TASK on r2SCAN geometries predicts that Pmc2₁ MgZnO2 with an Mo-for-Mg substitution level of 3.12% (6.6×10²⁰ cm⁻³) (ordered alloy, periodic array of neutral dopants, at the undoped r2SCAN lattice, site symmetry 1, no spin-orbit coupling) (remark: not checked against measurements; another form is close in energy, and other methods may prefer it; dopant states pin the Fermi level, so the carrier count is an estimate) has a calculated average energy of the third-lowest majority-channel gap-state band above the VB edge of 3.31 eV, a calculated bottom of the third-lowest majority-spin impurity band in the gap (above the valence band edge) of 3.28 eV, a calculated top of the third-lowest majority-spin impurity band in the gap (above the valence band edge) of 3.32 eV, a third-lowest in-gap impurity band occupancy, majority channel of 100 %, a share on Mo of the third-lowest majority-spin impurity band in the gap of 69 % and a share on Mo's neighbors of the third-lowest majority-spin impurity band in the gap of 21 %.